Y₂Pd₉Ag (space group P4/mmm, No. 123) was studied in r²SCAN, where its enthalpy of formation equals -0.6 eV per atom.

Within r2SCAN+rVV10, Sr₂Pt₂Sb (space group C2/c, No. 15) is found to have an enthalpy of formation of -1.0 eV per atom.

Within r2SCAN+rVV10, TlOsBr₆ (space group C2/c, No. 15) is found to have an enthalpy of formation of -0.4 eV per atom.

Cs2LiCrO4 (space group Cc) was studied in r2SCAN+U, where its enthalpy of formation equals -2.1 eV per atom.

Y₂Pd₆Si (space group Fm-3m, No. 225) was studied in r²SCAN, where its enthalpy of formation equals -0.9 eV per atom.

Within r²SCAN, Cs₃AmF₇ (space group Cm, No. 8) is found to have an enthalpy of formation of -3.3 eV per atom.

Within r2SCAN+U+rVV10, CuMn₃I₈ (space group C2/m, No. 12) is found to have an enthalpy of formation of -0.6 eV per atom.

Within r²SCAN, Na2SnSi2O7 (space group P-1) is found to have an enthalpy of formation of -2.5 eV per atom.

Y₆CoIn₂ (space group Imm2, No. 44) was studied in r²SCAN, where its enthalpy of formation equals -0.3 eV per atom.

Th₂Pt₄BeSi₃ (space group P-4m2, No. 115) was studied in r²SCAN, where its enthalpy of formation equals -1.1 eV per atom.

Within r²SCAN, ZrNbMn₂ (space group P4/mmm, No. 123) is found to have an enthalpy of formation of 0.0 eV per atom.

Tl2AgPuCl6 (space group P21/c) was studied in r2SCAN+U, where its enthalpy of formation equals -1.6 eV per atom.

Within r²SCAN, Nb₅Ru₆Al (space group Immm, No. 71) is found to have an enthalpy of formation of -0.4 eV per atom.

In the lab, La2Al2O6 (R-3c) shows a formation enthalpy of -3588 kJ/mol (298 K). lanthanum aluminate (LaAlO₃) (space group P2₁/c, No. 14) was studied in r²SCAN, where its enthalpy of formation equals -3.5 eV per atom.

Within r²SCAN, SrCdZnO₃ (space group P2₁/m, No. 11) is found to have an enthalpy of formation of -1.9 eV per atom.

Within r²SCAN, Rb2CuHgF6 (space group I4/mmm) is found to have an enthalpy of formation of -2.3 eV per atom.